We ran DFT (r2SCAN) on a (11-20)-oriented surface of magnesium hexafluorostannate (MgSnF6) [R-3, #148] (5.3 Å thick layer) and found that its electron affinity (EA) is 4.3 eV.